First-principles data

CoCuAg8 [Cmmm] / DFT-r2SCAN (remark: not the ground state) / electronic DOS in a window of about ±0.2 eV centered on the Fermi energy: 0.268 states/eV per atom / spin polarisation of the electronic states near the Fermi level: -3.45 % / maximum site-projected spin moment: 2.016 μB
SnSi5C6 [P3m1], -2.4% biaxial strain parallel to (0001) / GFN1-xTB (tight binding) / atomic volume: 11.1 Å³ per atom
Sr2IrH5 [I4mm] / RPA@r2SCAN / formation energy per atom: -0.62 eV per atom
YInO3 [Cm] / r2SCAN+D3(BJ)-ATM / electron effective mass: 0.35 mₑ
CoGe2I6 [C2/m] / r2SCAN+rVV10 / magnetic moment per atom: 0.33 Bohr magnetons per atom
NaZnSeH [R-3m] / PET-OMat-S+D3(BJ) (machine-learned potential) / formation energy per atom: -0.60 eV per atom
Ti2TaSn [Ama2] / r2SCAN+SOC / theoretical energy band gap: 0.00 eV
TiTaPtAl5 [P4/mmm] / DFT-PBEsol / bulk elastic modulus: 142 GPa
Cs2BiOF5 [I4mm] / DFT-r2SCAN / a-axis lattice constant: 6.504 Å / ρ: 4.786 g/cc / average nearest-neighbor distance: 2.289 Å
K2CdGeS4 [I-4], fixed K2CdGeSe4 cell / DFT-HSE06 / theoretical energy band gap: 3.01 eV
LiMgSb [P63mc] / PBEsol+D3 / reciprocal of the direction-averaged inverse hole effective mass: 0.198 mₑ
NbTa2W3 [P4/mmm] / DFT-PBEsol / electronic DOS in a window of about ±0.2 eV centered on the Fermi energy: 0.709 states/eV per atom / VRH shear modulus G: 82.80 GPa / VRH Young's modulus: 224.5 GPa / elastic stiffness c11: 395.2 GPa / elastic stiffness c12: 188.6 GPa / elastic stiffness c13: 193.6 GPa
SnHfSi2O8 [P2/m] / BLYP / atomic volume: 10.6 Å³ per atom
Fe2RhAu [C2/m] / DFT-HSE06 (remark: doubtful: the run may have ended in a false, metastable or unconverged electronic or spin state) / magnetic moment per atom: 1.89 Bohr magnetons per atom
CdCu6Si [P-6m2] / DFT-r2SCAN / formation energy per atom: 0.03 eV per atom
Rb2NaLiTe2 [P-4m2] / evGW@r2SCAN / theoretical lowest direct bandgap: 4.373 eV
YSc2GaN4 [Pmmm] / HSEsol / theoretical lowest direct bandgap: 1.532 eV
GaAlB2P4 [Pm] / DFT-HSE06 / theoretical lowest direct bandgap: 1.384 eV
Ca2LaTaO6 [R-3], on the lattice of Sr2LaTaO6 / DFT-HSE06 / theoretical lowest direct bandgap: 5.252 eV
Mn4BC [I422] / DFT-r2SCAN / a-axis lattice constant: 4.939 Å / c lattice constant: 4.130 Å / ρ: 7.997 g/cc / average nearest-neighbor distance: 2.101 Å
Pd3Al [P6_3/mmc] / SCAN (remark: doubtful: it includes the strain energy of another functional's geometry) / formation energy per atom: -0.67 eV per atom
IrAg7 [Fm-3m], +3% (001) biaxial strain, out-of-plane dimension fixed / WC / electronic DOS in a window of about ±0.2 eV centered on the Fermi energy: 0.416 states/eV per atom
AgZn3InTe5 [P1] / DFT-HSE06 / theoretical lowest direct bandgap: 1.687 eV
TiNi3Cu2 [P4/mmm] / DFT (LDA) (remark: doubtful: it includes the strain energy of another functional's geometry) / formation energy per atom: -0.18 eV per atom